C26H32F2S2 (P-1); r²SCAN+rVV10 shifted to the HSE06 gap; Abbe number (ν_d): 6.2